Computed values

V_O near the a-HfO₂/a-In₃GaZn₂O₈ interface, within non-crystalline HfO₂, 0.8 Å from interface no. 1 by HISS (remark: one site in one model; shallow levels aren't counted; the defect moves or rebonds away from this site; a lower structure may be missing) -> thermodynamically stable charge state for all Fermi levels in the gap of amorphous In₃GaZn₂O₈ 2 e
an O vacancy near the interface of amorphous Al2O3 on amorphous In3GaZn2O8, 0.6 Å into the amorphous In3GaZn2O8 from interface 2, at a site bonded to 1 Al + 1 Ga + 1 In by HISS (remark: one site in one model; shallow levels aren't counted; a lower structure may be missing) -> thermodynamically stable charge state for all Fermi levels in the gap of amorphous In₃GaZn₂O₈ 2 e